Computed values

Crystal; Space group; Functional; Result
manganese palladium silicide (MnPdSi); Pnma; r2SCAN with spin–orbit coupling; "magnetocrystalline anisotropy constant 0.25 MJ/m³; magnetic anisotropy energy (MAE) 0.067 meV per magnetic atom; anisotropy field 0.71 T; magnetic hardness parameter κ 0.63; theoretical (BH)_max 160 kJ/m³"
intermetallic V₃Co₃Ga₂; R3m; r2SCAN with spin–orbit coupling; "magnetocrystalline anisotropy constant -0.16 MJ/m³; magnetic anisotropy energy (MAE) -0.019 meV per magnetic atom"
intermetallic Ti₂Mn₂Sn; Cmmm; r2SCAN with spin–orbit coupling; "magnetocrystalline anisotropy constant 1.00 MJ/m³; magnetic anisotropy energy (MAE) 0.27 meV per magnetic atom; anisotropy field 4.6 T; magnetic hardness parameter κ 2.05; theoretical (BH)_max 60 kJ/m³"
intermetallic Mn₄Pt₁₅Ga; P4/mmm; r2SCAN with spin–orbit coupling; "magnetocrystalline anisotropy constant 0.41 MJ/m³; magnetic anisotropy energy (MAE) 0.19 meV per magnetic atom; anisotropy field 1.4 T; magnetic hardness parameter κ 0.99; theoretical (BH)_max 104 kJ/m³"
intermetallic Zr₂Co₃; Cmce; r2SCAN with spin–orbit coupling; "magnetocrystalline anisotropy constant 0.070 MJ/m³; magnetic anisotropy energy (MAE) 0.011 meV per magnetic atom"
cobalt zirconium sulfide (CoZr₃S₆); R3̄; r2SCAN with spin–orbit coupling; "magnetocrystalline anisotropy constant 0.14 MJ/m³; magnetic anisotropy energy (MAE) 0.17 meV per magnetic atom"
manganese indium chromium selenide (Mn₂InCr₃Se₈); R3̄m; r2SCAN with spin–orbit coupling; "magnetocrystalline anisotropy constant 0.0024 MJ/m³; magnetic anisotropy energy (MAE) 0.0009 meV per magnetic atom"
Br₂O₂ScV; Pmm2; r2SCAN with spin–orbit coupling; "magnetocrystalline anisotropy constant 0.055 MJ/m³; magnetic anisotropy energy (MAE) 0.039 meV per magnetic atom"
lanthanum cobalt nickel phosphide (La₂CoNi₃P₄); P4̄m2; r2SCAN with spin–orbit coupling; "magnetocrystalline anisotropy constant 0.062 MJ/m³; magnetic anisotropy energy (MAE) 0.060 meV per magnetic atom"
zirconium vanadium bromide (ZrVBr₆); P3̄1m; r2SCAN with spin–orbit coupling; "magnetocrystalline anisotropy constant 0.017 MJ/m³; magnetic anisotropy energy (MAE) 0.025 meV per magnetic atom"
intermetallic NiPd; Pmma; r2SCAN with spin–orbit coupling; "magnetocrystalline anisotropy constant 0.042 MJ/m³; magnetic anisotropy energy (MAE) 0.0068 meV per magnetic atom"
intermetallic Fe₆NiPd₅; Immm; r2SCAN with spin–orbit coupling; "magnetocrystalline anisotropy constant 0.80 MJ/m³; magnetic anisotropy energy (MAE) 0.11 meV per magnetic atom; anisotropy field 1.3 T; magnetic hardness parameter κ 0.65; theoretical (BH)_max 469 kJ/m³"
CoNi9Cu2; P4/mmm; r2SCAN with spin–orbit coupling; "magnetocrystalline anisotropy constant 0.17 MJ/m³; magnetic anisotropy energy (MAE) 0.014 meV per magnetic atom; anisotropy field 0.62 T; magnetic hardness parameter κ 0.67"
MgMnB14; Imma; r2SCAN with spin–orbit coupling; "magnetocrystalline anisotropy constant 0.0006 MJ/m³; magnetic anisotropy energy (MAE) 0.0005 meV per magnetic atom"
intermetallic Fe₂Ni₃; C2/m; r2SCAN with spin–orbit coupling; "magnetocrystalline anisotropy constant 0.67 MJ/m³; magnetic anisotropy energy (MAE) 0.046 meV per magnetic atom; anisotropy field 1.0 T; magnetic hardness parameter κ 0.55; theoretical (BH)_max 562 kJ/m³"
intermetallic Ru₂PdPt₃; P4/mmm; r2SCAN with spin–orbit coupling; "magnetocrystalline anisotropy constant 1.70 MJ/m³; magnetic anisotropy energy (MAE) 0.47 meV per magnetic atom; anisotropy field 18 T; magnetic hardness parameter κ 6.20; theoretical (BH)_max 11 kJ/m³"
Co2Cu; P-3m1; r2SCAN with spin–orbit coupling; "magnetocrystalline anisotropy constant 0.89 MJ/m³; magnetic anisotropy energy (MAE) 0.091 meV per magnetic atom; anisotropy field 1.8 T; magnetic hardness parameter κ 0.83; theoretical (BH)_max 318 kJ/m³"
gadolinium scandium oxide (GdScO₃); Imma; r2SCAN with spin–orbit coupling; "magnetocrystalline anisotropy constant 0.084 MJ/m³; magnetic anisotropy energy (MAE) 0.033 meV per magnetic atom"
intermetallic Fe₂Pd₉In; P4/mmm; r2SCAN with spin–orbit coupling; "magnetocrystalline anisotropy constant -0.21 MJ/m³; magnetic anisotropy energy (MAE) -0.11 meV per magnetic atom"
intermetallic LaFe₂In; Pmma; r2SCAN with spin–orbit coupling; "magnetocrystalline anisotropy constant 0.91 MJ/m³; magnetic anisotropy energy (MAE) 0.24 meV per magnetic atom; anisotropy field 3.7 T; magnetic hardness parameter κ 1.73; theoretical (BH)_max 76 kJ/m³"
barium chromium sulfide (BaCrS₂); P4/nmm; r2SCAN with spin–orbit coupling; "magnetocrystalline anisotropy constant 0.17 MJ/m³; magnetic anisotropy energy (MAE) 0.10 meV per magnetic atom"
intermetallic Ti₄VFe; C2/m; r2SCAN with spin–orbit coupling; "magnetocrystalline anisotropy constant 0.0095 MJ/m³; magnetic anisotropy energy (MAE) 0.0027 meV per magnetic atom"
intermetallic NiPt₅; Cmmm; r2SCAN with spin–orbit coupling; "magnetocrystalline anisotropy constant 0.99 MJ/m³; magnetic anisotropy energy (MAE) 0.54 meV per magnetic atom; anisotropy field 9.3 T; magnetic hardness parameter κ 4.16; theoretical (BH)_max 14 kJ/m³"
Ti6MnBi2; P-62m; r2SCAN with spin–orbit coupling; "magnetocrystalline anisotropy constant 0.0004 MJ/m³; magnetic anisotropy energy (MAE) 0.0005 meV per magnetic atom"